DFT results

Within DFT (r2SCAN), an extra Pd atom in amorphous Ta36Si14N50 (relaxed from the largest voids, mean over sites) (remark: a learned potential made the glass) is found to have a QTAIM charge of Pd at the saddle point of the hop with the smallest migration barrier of -0.23 e, a V_Bader(Pd) at the lowest-barrier saddle point of 17.6 Å3, a Pd magmom at the transition state of the easiest hop of 0.0 μB and a distance from Pd to its nearest atom at the easiest hop's saddle of 2.21 Å.